Simulation summary

BaTiN2 (P4/nmm, tetragonal)
functional: WC
remark: doubtful
directionally averaged hole effective mass (harmonic mean): 0.714 m0

Rb2SiP2 (Ibam, orthorhombic)
functional: r2SCAN+D3(BJ)
directionally averaged hole effective mass (harmonic mean): 0.852 m0

Pb3Bi2S6 (R-3m, rhombohedral)
functional: rVV10
directionally averaged hole effective mass (harmonic mean): 0.437 m0
isotropic shear modulus μ (Hill approximation): 25.42 GPa
E_VRH: 64.18 GPa
elastic stiffness constant C11: 90.60 GPa
elastic stiffness constant C12: 27.70 GPa

Ga4AsPSb2 (I-4)
functional: HSE12
directionally averaged hole effective mass (harmonic mean): 0.186 m0
isotropic shear modulus μ (Hill approximation): 44.10 GPa
E_VRH: 108.7 GPa
highest Gamma-point phonon wavenumber of the calculated cell: 351.1 1/cm
alloy formation enthalpy from the I-42d parent compounds Ga2AsSb and Ga2PSb: 1.188 meV/atom
Hill-averaged Poisson ratio: 0.232

Cs6OTe2 (Fm-3m, cubic)
functional: r2SCAN+D3(BJ)-ATM
directionally averaged hole effective mass (harmonic mean): 0.642 m0

RbNa2YCl6 (R3, rhombohedral)
functional: DFT (PBEsol)
directionally averaged hole effective mass (harmonic mean): 3.590 m0
isotropic shear modulus μ (Hill approximation): 6.55 GPa
E_VRH: 17.39 GPa
elastic stiffness constant C11: 25.78 GPa
elastic stiffness constant C12: 14.29 GPa

Ba2Bi2O2S3 (C2/m, monoclinic)
functional: optB88-vdW
remark: doubtful
directionally averaged hole effective mass (harmonic mean): 0.799 m0

RuSbAs (Pmn21)
functional: HSE12
remark: doubtful
directionally averaged hole effective mass (harmonic mean): 0.419 m0

ZnCN2 (R-3m)
functional: DFT (r2SCAN)
remark: doubtful
directionally averaged hole effective mass (harmonic mean): 0.881 m0

InGa3Te2Se2 (R3m, rhombohedral)
functional: r2SCAN+D4
directionally averaged hole effective mass (harmonic mean): 0.242 m0

Cd2Zn2S3Se (P3m1)
functional: DFT (LDA)
directionally averaged hole effective mass (harmonic mean): 0.343 m0

BaLa2ZrO6 (R3)
functional: WC
directionally averaged hole effective mass (harmonic mean): 1.612 m0

CaAl2Se4 (I422, tetragonal)
functional: DFT (r2SCAN)
remark: doubtful
directionally averaged hole effective mass (harmonic mean): 1.005 m0

CsLi2Bi (Pmmn, orthorhombic)
functional: rMS-RPBEl
remark: doubtful
directionally averaged hole effective mass (harmonic mean): 0.231 m0

SrCa2TeO6 (R-3)
functional: DFT (PBEsol)
directionally averaged hole effective mass (harmonic mean): 2.616 m0
isotropic shear modulus μ (Hill approximation): 55.06 GPa
E_VRH: 140.6 GPa
elastic stiffness constant C11: 199.3 GPa
elastic stiffness constant C12: 81.96 GPa

HgCd2STe2 (C2, monoclinic)
functional: DFT (PBEsol)
remark: doubtful: the gap is so narrow that the bands may be inverted
directionally averaged hole effective mass (harmonic mean): 0.414 m0

K3Li2I5 (Imm2)
functional: DFT (LDA)
remark: doubtful
directionally averaged hole effective mass (harmonic mean): 1.523 m0

CaBe5As4 (P-3m1)
functional: MVS
directionally averaged hole effective mass (harmonic mean): 0.379 m0

ScAgO2 (P63/mmc), +1% biaxial strain in the (0001) plane, other dimensions held
functional: DFT (PBEsol)
directionally averaged hole effective mass (harmonic mean): 1.697 m0
E(ε) − E(0): 2.013 meV/atom
average in-plane stress (tensile positive): 2.698 GPa

PbZn3Se2Te2 (Amm2, orthorhombic)
functional: DFT (r2SCAN)
directionally averaged hole effective mass (harmonic mean): 0.593 m0

NaCdI3 (C2/m, monoclinic)
functional: r2SCAN+D3(BJ)
remark: doubtful
directionally averaged hole effective mass (harmonic mean): 2.215 m0

K2AcLaS4 (P2/m, monoclinic)
functional: DFT (PBEsol)
directionally averaged hole effective mass (harmonic mean): 0.747 m0
isotropic shear modulus μ (Hill approximation): 22.58 GPa
E_VRH: 56.63 GPa
Hill-averaged Poisson ratio: 0.254
longitudinal wave velocity of the polycrystalline aggregate: 4.101 km/s

Lu3O4Br (P4/mmm, tetragonal)
functional: optB86b-vdW
directionally averaged hole effective mass (harmonic mean): 1.169 m0

Rb2BeO2 (Ibam, orthorhombic)
functional: AM05
directionally averaged hole effective mass (harmonic mean): 2.734 m0